r2SCAN+U predicts that rhodonite (MnSiO3) [P-1] has an energy of the cheapest swap of two unlike atoms of 1.22 eV.
HSE06 gives AlAuTeS [Cc, no. 9] a calculated band gap of 2.28 eV.
r2SCAN+rVV10 predicts that Pd2Sb3Te [P-3m1] has a formation energy of -0.26 eV/atom.
r2SCAN+U gives the Cu5O10As2(001) surface [P-1, no. 2] an ionization potential of 7.43 eV.
G0W0@r2SCAN, before the exciton gives cubic In2O3 a calculated band gap by G0W0, before the exciton of 2.85 eV.
r2SCAN predicts that Zr2Sc6N [C2/c, no. 15] has a magnetic moment of 0.34 μB/atom.
r2SCAN gives AlCd2AgO4 [Pmn21, no. 31] a volume of 14.4 Å³/atom.
r2SCAN predicts that the SnNiY(201) surface [Pnma, no. 62] (spin-restricted) has a work function of 3.54 eV.
r2SCAN+rVV10 gives In2Cu2TeS3 [C2, no. 5] a density of 5.26 g/cm³, an energy above competing phases of 27 meV/atom and a cohesive energy of 3.68 eV/atom.
LDA gives the La5Si3(10-12) surface [P63/mcm, no. 193] a work function of 3.10 eV.
the study of adsorption in HSE06 (starting from r2SCAN's structures) predicts that the (001) surface of SrCaSi [Pnma] (remark: at this coverage) has an adsorption energy of H by HSE06 of -0.36 eV.
r2SCAN predicts that Cu3AuIn [Pnma] has a shear modulus of 27 GPa and a Young's modulus of 76 GPa.
r2SCAN+U predicts that Ti2MnO4 [I41/a, no. 88] has a volume of 11.6 Å³/atom.
r2SCAN gives TbP [Fm-3m] a formation energy of -1.88 eV/atom.
RPBE predicts that Pd20Te7 [R-3] (remark: +4.21 eV on another face) has an adsorption energy of OOH by RPBE of 3.91 eV.
r2SCAN gives the Al3AuHf2(11-23) surface [R-3m, no. 166] a work function of 4.16 eV.
the study of doping limits (r2SCAN, against HSE06's band edges) predicts that CuGePS [R3m, no. 160] has a n-type doping limit below the conduction-band bottom of -0.282 eV and a p-type doping limit above the valence-band top of -0.67 eV.
r2SCAN gives PbEu3O [Pm-3m, no. 221] a largest atomic moment of 6.69 μB, a magnetisation of 1.92 T, a size of the spin polarisation at Fermi level of 96 % and a lead of parallel spins over the best other order of 22 meV per magnetic atom.
r2SCAN gives Bi2Sc3P [P-3m1, no. 164] a density of 6.73 g/cm³, a cohesive energy of 4.42 eV/atom and a states at Fermi level of 0.267 per eV per atom.
r2SCAN+D4 gives the AlC4N2H4Br3(101) surface [C2/c, no. 15] a surface energy of 0.19 J/m2.
r2SCAN gives the neutral oxygen vacancy in AgBaO2 [Cmcm, no. 63] a change of the net moment by a vacancy of 0.00 μB.
r2SCAN gives Ir3Lu2Si5 [Ibam, no. 72] a bulk modulus of 181 GPa.
r2SCAN predicts that Ni21Sb2P6 [Fm-3m, no. 225] has a density of 8.25 g/cm³, an energy above competing phases of 20 meV/atom, a cohesive energy of 4.62 eV/atom and a states at Fermi level of 0.52 per eV per atom.
PBEsol gives Lu2Ni2GaGe3 [Amm2] a density of 9.41 g/cm³, an energy above competing phases of 27 meV/atom and a states at Fermi level of 0.34 per eV per atom.